Relaxed structures from a DFT study of SiHMe3 adsorbed on bare Ta(110)

They can include metastable forms and reference structures, such as a clean host or a free molecule. Learned potentials proposed many of the starting structures, and made any amorphous part.

A slab (C3H10SiTa64), relaxed in vdW-DF2 with the first 32 atoms held:
78
Lattice="11.7143 0 0 -3.9048 11.0444 0 0 0 28.7476" pbc="T T F"
Ta 0.976 1.381 5.134
Ta 3.905 1.381 5.134
Ta 6.834 1.381 5.134
Ta 9.762 1.381 5.134
Ta 0 4.142 5.134
Ta 2.928 4.142 5.134
Ta 5.857 4.142 5.134
Ta 8.786 4.142 5.134
Ta -0.976 6.902 5.134
Ta 1.953 6.902 5.134
Ta 4.881 6.902 5.134
Ta 7.809 6.902 5.134
Ta -1.953 9.663 5.134
Ta 0.976 9.663 5.134
Ta 3.905 9.663 5.134
Ta 6.834 9.663 5.134
Ta 0 0 7.525
Ta 2.928 0 7.525
Ta 5.857 0 7.525
Ta 8.786 0 7.525
Ta -0.976 2.761 7.525
Ta 1.953 2.761 7.525
Ta 4.881 2.761 7.525
Ta 7.809 2.761 7.525
Ta -1.953 5.523 7.525
Ta 0.976 5.523 7.525
Ta 3.905 5.523 7.525
Ta 6.834 5.523 7.525
Ta -2.928 8.283 7.525
Ta 0 8.283 7.525
Ta 2.928 8.283 7.525
Ta 5.857 8.283 7.525
Ta 0.975 1.378 9.899
Ta 3.904 1.38 9.904
Ta 6.83 1.384 9.908
Ta 9.761 1.381 9.904
Ta 0 4.141 9.904
Ta 2.931 4.145 9.913
Ta 5.851 4.146 9.913
Ta 8.781 4.143 9.908
Ta -0.972 6.901 9.908
Ta 1.959 6.898 9.914
Ta 4.878 6.899 9.913
Ta 7.81 6.903 9.904
Ta -1.952 9.663 9.904
Ta 0.979 9.66 9.908
Ta 3.905 9.664 9.904
Ta 6.835 9.666 9.899
Ta 0 0 12.188
Ta 5.857 0 12.197
Ta 8.789 0.003 12.195
Ta 4.884 2.745 12.188
Ta 1.954 2.764 12.175
Ta 7.816 2.756 12.198
Ta 10.735 2.757 12.195
Ta -1.953 5.522 12.196
Ta 0.962 5.519 12.189
Ta 6.849 5.525 12.189
Ta -2.926 8.287 12.195
Ta -0.007 8.287 12.198
Ta 2.927 8.298 12.19
Ta 5.855 8.28 12.176
Ta -0.979 11.04 12.195
Ta 3.904 5.521 12.301
H 3.91 5.507 14.392
Si 3.926 5.514 15.917
H 6.333 6.173 16.033
H 3.3 3.102 16.073
H 1.858 4.124 16.086
H 6.164 4.414 16.051
H 2.15 7.263 16.077
H 3.756 8.002 16.052
C 5.734 5.347 16.424
C 3.176 7.162 16.442
C 2.884 4.038 16.455
H 2.847 3.973 17.547
H 5.826 5.35 17.515
H 3.157 7.242 17.533

A slab (C3H10SiTa64), relaxed in rev-vdW-DF2 with the first 32 atoms held:
78
Lattice="11.4314 0 0 -3.8105 10.7776 0 0 0 28.0532" pbc="T T F"
Ta 0.953 1.348 5.01
Ta 3.81 1.348 5.01
Ta 6.669 1.348 5.01
Ta 9.526 1.348 5.01
Ta 0 4.042 5.01
Ta 2.857 4.042 5.01
Ta 5.716 4.042 5.01
Ta 8.573 4.042 5.01
Ta -0.953 6.736 5.01
Ta 1.906 6.736 5.01
Ta 4.763 6.736 5.01
Ta 7.621 6.736 5.01
Ta -1.906 9.43 5.01
Ta 0.953 9.43 5.01
Ta 3.81 9.43 5.01
Ta 6.669 9.43 5.01
Ta 0 0 7.343
Ta 2.857 0 7.343
Ta 5.716 0 7.343
Ta 8.573 0 7.343
Ta -0.953 2.694 7.343
Ta 1.906 2.694 7.343
Ta 4.763 2.694 7.343
Ta 7.621 2.694 7.343
Ta -1.906 5.389 7.343
Ta 0.953 5.389 7.343
Ta 3.81 5.389 7.343
Ta 6.669 5.389 7.343
Ta -2.857 8.083 7.343
Ta 0 8.083 7.343
Ta 2.857 8.083 7.343
Ta 5.716 8.083 7.343
Ta 0 4.048 9.646
Ta 3.811 1.348 9.67
Ta 6.673 1.341 9.671
Ta 9.52 1.337 9.671
Ta 0.943 1.356 9.655
Ta 2.856 4.048 9.655
Ta 5.721 4.037 9.669
Ta 8.577 4.045 9.655
Ta -0.957 6.737 9.665
Ta 1.909 6.749 9.682
Ta 4.759 6.732 9.658
Ta 7.616 6.74 9.662
Ta -1.913 9.438 9.673
Ta 0.956 9.432 9.681
Ta 3.812 9.418 9.705
Ta 6.656 9.44 9.661
Ta 2.817 0.042 11.917
Ta 5.66 0.045 11.884
Ta 11.424 0.01 11.899
Ta -0.943 2.7 11.869
Ta 1.902 2.705 11.898
Ta 4.757 2.705 11.919
Ta 7.617 2.716 11.88
Ta -1.9 5.393 11.908
Ta 0.952 5.415 11.91
Ta 3.835 5.374 11.89
Ta 6.704 5.378 11.906
Ta -0.071 8.124 11.881
Ta 5.681 8.101 11.902
Ta 8.553 8.072 11.904
Ta 2.849 8.068 12.115
Ta 4.766 10.771 12.052
H 2.452 6.269 13.001
H 1.82 8.302 14.047
H 8.348 0.934 14.051
Si 4.459 8.996 14.208
C 8.392 0.065 14.768
C 2.686 8.437 14.764
H 9.339 0.205 15.309
H 5.513 7.007 15.328
H 2.75 7.497 15.33
H 6.637 8.391 15.315
H 7.548 0.267 15.448
C 5.586 8.097 15.448
H 2.3 9.234 15.419
H 5.274 8.362 16.473

A slab (C3H10SiTa64), relaxed in vdW-DF2 with the first 32 atoms held:
78
Lattice="11.7143 0 0 -3.9048 11.0444 0 0 0 28.7476" pbc="T T F"
Ta 0.976 1.381 5.134
Ta 3.905 1.381 5.134
Ta 6.834 1.381 5.134
Ta 9.762 1.381 5.134
Ta 0 4.142 5.134
Ta 2.928 4.142 5.134
Ta 5.857 4.142 5.134
Ta 8.786 4.142 5.134
Ta -0.976 6.902 5.134
Ta 1.953 6.902 5.134
Ta 4.881 6.902 5.134
Ta 7.809 6.902 5.134
Ta -1.953 9.663 5.134
Ta 0.976 9.663 5.134
Ta 3.905 9.663 5.134
Ta 6.834 9.663 5.134
Ta 0 0 7.525
Ta 2.928 0 7.525
Ta 5.857 0 7.525
Ta 8.786 0 7.525
Ta -0.976 2.761 7.525
Ta 1.953 2.761 7.525
Ta 4.881 2.761 7.525
Ta 7.809 2.761 7.525
Ta -1.953 5.523 7.525
Ta 0.976 5.523 7.525
Ta 3.905 5.523 7.525
Ta 6.834 5.523 7.525
Ta -2.928 8.283 7.525
Ta 0 8.283 7.525
Ta 2.928 8.283 7.525
Ta 5.857 8.283 7.525
Ta 0.968 1.389 9.893
Ta 3.901 1.385 9.908
Ta 6.837 1.375 9.903
Ta 9.756 1.373 9.906
Ta 0 4.149 9.897
Ta 2.931 4.146 9.896
Ta 5.866 4.138 9.907
Ta 8.792 4.139 9.898
Ta -0.975 6.902 9.908
Ta 1.953 6.916 9.913
Ta 4.886 6.903 9.907
Ta 7.811 6.901 9.899
Ta -1.961 9.668 9.91
Ta 0.976 9.667 9.912
Ta 3.899 9.658 9.935
Ta 6.821 9.663 9.907
Ta 2.894 0.029 12.2
Ta 5.809 0.029 12.172
Ta 11.707 0.015 12.18
Ta 7.827 2.75 12.175
Ta -0.974 2.772 12.173
Ta 1.95 2.764 12.182
Ta 4.892 2.771 12.204
Ta -1.935 5.517 12.195
Ta 3.943 5.491 12.175
Ta 6.87 5.51 12.19
Ta 0.985 5.569 12.213
Ta -0.048 8.32 12.173
Ta 5.831 8.298 12.229
Ta 8.759 8.272 12.185
Ta 2.929 8.28 12.309
Ta 4.856 11.01 12.254
H 2.537 6.462 13.264
Si 4.573 9.14 14.813
H 2.054 8.687 15.246
H 9.318 0.5 15.263
H 7.557 0.408 15.41
H 6.109 7.191 15.449
H 6.993 8.724 15.511
H 3.037 7.258 15.602
C 3.016 8.348 15.641
C 4.584 10.91 15.584
C 6.029 8.249 15.706
H 3.053 8.652 16.694
H 4.688 10.764 16.667
H 5.827 8.32 16.782
